DFT results

| formula | case | method | remark | log10 of the ZPE-corrected reverse rate constant in s⁻¹ at 125 °C | log10 of the ZPE-corrected reverse rate constant in s⁻¹ at 400 °C |
|---|---|---|---|---|---|
| SiO2 on Si0.5Ge0.5(001) strained to Si | Si dangling bond (backed by two Si and one Ge, a centre of the Pb family) near the interface, 0.9 Å into the Si0.5Ge0.5 from interface 1, total charge 0, reaction: Si-H + HF → Si-F + H2 | RPBE + transition-state theory with a kT/h prefactor | one path at one site in one model; the products have a lower arrangement; not checked against measurements | -9.8 | -0.3 |
| silicon dangling bond back-bonded to three oxygen atoms near the interface of SiO2 with Si0.75Ge0.25(001) coherently strained to Si | 3.6 Å into the amorphous SiO2 from interface 2, total charge 0, reaction: Si• + H2O → Si-OH + H | r²SCAN+rVV10 + transition-state theory with a kT/h prefactor | one path at one site in one model; the bonds that change differ from those named; the released atom ends up bonded, not free; more than one step, with one saddle converged; not checked against measurements | -8.9 | 0.2 |